Computed values

When MoCl₃ (#167) is calculated with mBEEF (remark: not the ground state), the largest local spin magnetic moment μ_spin is 2.594 Bohr magnetons. We ran HSE06 on K3MgCoBiO6 (C2) and found that its largest local spin magnetic moment μ_spin is 2.721 Bohr magnetons. When CsFeF₆ (#166) (on the lattice of CsOsF6) is calculated with HSE06, the largest local spin magnetic moment μ_spin is 2.629 Bohr magnetons. When Mn₃BiI₃ (#6) is calculated with HSE06 (remark: not the ground state; doubtful: it relaxed to a cell whose proportions differ from the given one's by over 8%), the largest local spin magnetic moment μ_spin is 4.722 Bohr magnetons.